baddeleyite-type HfO$_2$, substitutional tellurium impurity at the oxygen site (Te$_{\mathrm{O}}$), charge +2, on the O site with 3 Hf at 2.04 to 2.14 Å, atom: Hf with 6 O at 2.02 to 2.44 Å and 1 Te at 2.60 Å, 2.5 Å from the defect | r2SCAN ΔSCF (remark: such values missed their lab check, which had only other elements; the frozen core may make Hf's shifts 10 to 20% too large) | initial-state part of the Hf 4f shift (relative to the perfect crystal): 0.36 eV
monoclinic HfO2(001) on amorphous SiO2, Hf atom (bonded to 6 O at 2.02 to 2.24 Å; 2.1 Å from the defect's centre; 4.0 Å into the monoclinic HfO2 from the interface) at an O vacancy (charge -1; spin moment 1 μB; 2.5 Å into the monoclinic HfO2 from the interface) in a stack | PBEsol ΔSCF on HSE06 geometries (remark: atoms' shifts narrowly missed their lab check; one small model of the interface; the frozen core made Hf's shifts 21% too large in test molecules) | initial-state part of the Hf 4f shift (relative to the mean line inside the monoclinic HfO2 without the defect): -0.77 eV